According to SCAN, MgTi5Al2 (space group Cmmm) (remark: doubtful: it includes the strain energy of another functional's geometry) has a formation energy referenced to the I4/mmm phases of Ti3Al and Mg3Al of 43.49 meV atom⁻¹.